1T-HfS2 (P-3m1), +2% uniaxial strain along [1-100]
functional: GLLB-SC
hole mass (harmonic mean over directions): 0.742 m_e

Ni2MgO3 (#164), -3% biaxial strain parallel to (0001)
functional: PBEsol
magnetic moment: 0.67 μB/atom